compound & symmetry & system & functional & remark & result \\
\hline
tetragonal ZnMgSe$_{2}$ & P$\bar{4}$m2 & substitutional Li on the Zn site, alloy with ordered site occupancies & DD-RSH-CAM & a lower state may be missing; this method missed its lab check & (1+/1-) thermodynamic transition level above the valence band edge 0.74 eV; (1+/1-) thermodynamic transition level below the conduction band edge 3.01 eV \\
monoclinic HfO2 & P21/c & Ba on Hf's site next to interstitial H, net spin 1 μB at charge 0 and 0 μB at charge -1, in a metastable form at charge -1 & r2SCAN & one charge is never the lowest (negative U); such barriers missed their lab check, and real ones can be far lower & classical thermal barrier for electron capture from the 1D configuration-coordinate model, starting charge state 0 0.94 eV \\
gaseous SbCl3(PH3) & - & name: trichloro(phosphine)antimony & binary-encounter-Bethe (BEB) theory on G0W0 levels//ωB97X-D3(BJ) & not checked against measurements & electron collisional ionisation rate coefficient in a Maxwellian plasma with kT_e = 2 eV 5.2e-16 m³/s; electron collisional ionisation rate coefficient in a Maxwellian plasma with kT_e = 3 eV 4.6e-15 m³/s; electron collisional ionisation rate coefficient in a Maxwellian plasma with kT_e = 5 eV 3e-14 m³/s; electron collisional ionisation rate coefficient in a Maxwellian plasma with kT_e = 10 eV 1.5e-13 m³/s \\
the reaction AlCl3* → AlCl2* + Cl* on Al/Sc-terminated Al3Sc(111) precovered with 2.5 Me-amd per nm² & - & 2.03 nm² cell, Me-amd: N,N'-dimethylacetamidinate & harmonic transition-state theory on rev-vdW-DF2 & this method missed its lab check on clean surfaces' barriers; the layer rearranges into a higher form than its reference, and a lower one may exist; the saddle has no imaginary mode on a rigid slab; may be too fast, as any rise to the separated fragments isn't counted & 200 °C forward rate constant, log10(k/s⁻¹) 8.4; 300 °C forward rate constant, log10(k/s⁻¹) 9.2; 400 °C forward rate constant, log10(k/s⁻¹) 9.7 \\
α-quartz SiO$_{2}$ & P3$_{2}$21 & C–P complex (C$_\text{O}$–P$_\text{Si}$), lowest-energy configuration for each charge state & r2SCAN & the supercell may bias an open shell's anisotropy; not checked against measurements & lowest principal value of the force dipole tensor at defect charge q = 0 (positive when it dilates the crystal) -2.1 eV; intermediate eigenvalue of the elastic dipole tensor in charge state 0 (positive for lattice expansion) -0.7 eV; highest principal component of the elastic dipole tensor, P$_{max}$ (charge state 0, positive for expansion of the host) 3.8 eV \\
amorphous oxide with a metal composition of In:Ga:Zn = 5:1:3 & - & O atom (neighbours In at 2.12 Å (which has 6 O), In at 2.24 Å (6 O), In at 2.24 Å (6 O), Zn at 2.48 Å (5 O)), pristine structure from quench run 6, 1 eV line broadening, absolute energy scale set by the measured peak of ZnO & LAK with a full core hole on r²SCAN geometries & not checked against measurements; a learned potential made the glass & O K-edge XANES peak height (absolute cross section, peak 1 of 4) 1.13 Mb; O K-edge XAS peak cross-section (peak 2 of 4) 0.60 Mb; σ$_{abs}$ at the 3rd of 4 O K-edge peaks 0.61 Mb; O K-edge XAS intensity at the top of peak 4 of 4 (as a cross section) 0.38 Mb \\
oxygen vacancy with incorporated nitrogen near the interface between amorphous HfO$_{2}$ and the amorphous SiO$_{2}$ beneath it & - & 1.2 angstroms inside the HfO$_{2}$ (amorphous) from interface 1 & r2SCAN & one site in one model; a nearby site is lower; a lower state of another sort isn't counted; a lower structure may be missing; includes a wider rearrangement of the stack; not checked against measurements & detachment energy of nitrogen as a free atom, with the charge state staying at +2 2.89 eV \\
single Ru adatom on the Ta(110) surface whose outermost layer is one-quarter Mn & - & - & r²SCAN+rVV10 & this method missed its lab check on metal adatoms; the clean slab's structure differs between functionals; the added element's arrangement is assumed & adatom adsorption energy, E$_{ads}$ = E(slab+atom) − E(slab) − E(atom) -6.679 eV \\
SiH$_{2}$I$_{2}$(ads) → SiH$_{2}$I(ads) + I(ads) on tetragonal MoSi$_{2}$(112) (Si termination, I precoverage 5.6 nm⁻²) & - & 1.24 nm² surface supercell & RPBE//rev-vdW-DF2 & the surface itself rearranges; the layer rearranges into a higher form than its reference, and a lower one may exist; an adsorbed state may be short-lived; the barrier may be far too high, as the path may not begin at the reactant's lowest pose; the search may have missed a lower arrangement of the layer & reverse activation barrier from the separately adsorbed products 0.49 eV \\
cubic Y$_{2}$O$_{3}$ & Ia$\bar{3}$ & bixbyite, tensile strain along [100] with the remaining stresses zero & r2SCAN & this method missed its lab check; in r2SCAN an instability sets in before the peak & theoretical tensile strength, taken at the first true-stress peak 38.4 GPa; normalised ideal strength σ$_{id}$/E 0.260 \\
InSb (F-43m) at a substitutional Ge doping level of 4.5×10²⁰ cm⁻³ (In-site dopant fraction x = 3.12%) & - & periodic dopant array, charge state q = 0, cell fixed to the undoped r2SCAN+rVV10 lattice, no SOC & TASK on r²SCAN geometries & the same calculation in HSE06 missed its lab check & computed band gap change of the undoped host at the same electron concentration in a jellium background -0.010 eV \\
hydroxylated hexagonal La$_{2}$O$_{3}$(0001) surface at a coverage of 10.0 OH nm⁻² & - & F atom (bonded to 3 La of the surface) of reacted XeF2 (split into Xe (with no bond to the surface) and 2 × F (on La)), adsorbate coverage of 0.83 per nm² & r²SCAN on r²SCAN+rVV10 geometries & one of several forms of this termination; the surface is metastable, as it has a lower form; other products may be lower; a little less sure, as it converged slowly & Bader charge of F with the core hole (hole charge included) -0.04 e; Bader electron gain ΔN of the adsorbate in response to core ionization (overestimates the transferred charge) 0.19 \\